crystal & symmetry & system & method & remark & result \\
\hline
4H-silicon carbide & - & B(C)-B(Si) complex, 4H polytype, charge -1, spin 1/2, on the hexagonal site of Si and the quasi-cubic site of C, about Cs symmetry, nucleus: B with 3 C at 1.69 to 1.70 Å, part of the defect, 2.05 Å from the atom with the most spin & hybrid DFT (HSE06) & in a test radical the isotropic part was over 25% off the all-electron value & isotropic component of the boron-11 hyperfine interaction 11.2 MHz; ¹¹B anisotropic hyperfine constant b (A∥ = a + 2b) 17.4 MHz \\
c-boron nitride & - & C(B) center, charge 0, spin 1/2, about C3v symmetry, nucleus: B with 4 N at 1.49 to 1.58 Å, 2.82 Å from the atom with the most spin, mean of 3 alike & hybrid DFT (HSE06) & this charge is never the stable one; in a test radical the isotropic part was over 25% off the all-electron value & isotropic component of the boron-11 hyperfine interaction -6.52 MHz; ¹¹B anisotropic hyperfine constant b (A∥ = a + 2b) 1.19 MHz \\
α-quartz SiO2 & P3221 & B on Si's site next to Mg on Si's site, charge 0, spin 1/2, about C1 symmetry, nucleus: B with 3 O at 1.35 to 1.38 Å, part of the defect, 3.04 Å from the atom with the most spin & PBEsol on HSE06 geometries & - & isotropic component of the boron-11 hyperfine interaction -0.12 MHz; ¹¹B anisotropic hyperfine constant b (A∥ = a + 2b) 0.67 MHz; ¹¹B quadrupolar coupling constant C_Q 3.00 MHz; net spin within the atom's Voronoi cell 0.001 electrons \\
diamond cubic silicon & - & B(Si)-Siᵢ complex, charge 0, spin 1/2, about Cs symmetry, nucleus: B with 4 Si at 1.98 to 2.14 Å, part of the defect and with the most spin & r2SCAN on HSE06 geometries & this charge is never the stable one; in a test radical the isotropic part was over 25% off the all-electron value & isotropic component of the boron-11 hyperfine interaction 67.4 MHz; ¹¹B anisotropic hyperfine constant b (A∥ = a + 2b) 22.2 MHz \\
wurtzite gallium nitride & - & B(Ga)-B(Ga) complex, charge +1, spin 1/2, about C1 symmetry, nucleus: B with 3 N at 1.52 to 1.53 Å, part of the defect, 2.92 Å from the atom with the most spin & DD-PBE0 on HSE06 geometries & - & isotropic component of the boron-11 hyperfine interaction -0.17 MHz; ¹¹B anisotropic hyperfine constant b (A∥ = a + 2b) 0.67 MHz; ¹¹B quadrupolar coupling constant C_Q 3.59 MHz; net spin within the atom's Voronoi cell 0.002 electrons \\
beta-silicon nitride & P6₃/m & B(Si)-O(N) complex, charge -1, spin 1/2, on the N site with 3 Si at a mean 1.74 Å, about C1 symmetry, nucleus: B with 3 N at 1.52 to 1.55 Å and 1 Si at 2.27 Å, part of the defect and with the most spin & hybrid DFT (HSE06) & this charge is never the stable one; in a test radical the isotropic part was over 25% off the all-electron value & isotropic component of the boron-11 hyperfine interaction 78.3 MHz; ¹¹B anisotropic hyperfine constant b (A∥ = a + 2b) 37.1 MHz \\
magnesium oxide & Fm-3m & B(Mg) center, charge 0, spin 1/2, about C3v symmetry, nucleus: B with 3 O at 1.53 Å and 3 Mg at 2.53 Å, part of the defect and with the most spin & r2SCAN on HSE06 geometries & in a test radical the isotropic part was over 25% off the all-electron value & isotropic component of the boron-11 hyperfine interaction 711 MHz; ¹¹B anisotropic hyperfine constant b (A∥ = a + 2b) 38.2 MHz \\
zinc-blende Si₀.₅Ge₀.₅ & - & B(Ge)-Va(Si) complex, an ordered alloy, charge 0, spin 1/2, about Cs symmetry, nucleus: B with 3 Si at 2.03 Å, part of the defect, 4.38 Å from the atom with the most spin & r2SCAN on HSE06 geometries & in a test radical the isotropic part was over 25% off the all-electron value & isotropic component of the boron-11 hyperfine interaction 0.36 MHz; ¹¹B anisotropic hyperfine constant b (A∥ = a + 2b) 0.72 MHz \\
sinoite (disilicon dinitride oxide) & - & B(Si)-Va(O) complex, charge 0, spin 1/2, about C1 symmetry, nucleus: B with 3 N at 1.47 to 1.48 Å, part of the defect, 3.75 Å from the atom with the most spin & hybrid DFT (HSE06) & in a test radical the isotropic part was over 25% off the all-electron value & isotropic component of the boron-11 hyperfine interaction -0.29 MHz; ¹¹B anisotropic hyperfine constant b (A∥ = a + 2b) 0.68 MHz \\
monoclinic hafnia & P2₁/c & B(Hf) center, charge 0, spin 1/2, about C1 symmetry, nucleus: B with 3 O at 1.37 to 1.40 Å and 1 Hf at 2.54 Å, part of the defect, 3.39 Å from the atom with the most spin & r2SCAN on HSE06 geometries & in a test radical the isotropic part was over 25% off the all-electron value & isotropic component of the boron-11 hyperfine interaction -0.03 MHz; ¹¹B anisotropic hyperfine constant b (A∥ = a + 2b) 0.50 MHz \\